DFT results

LDA gives Pb2AlNbO6 (space group P4/mmm) a theoretical band gap of 0.91 eV.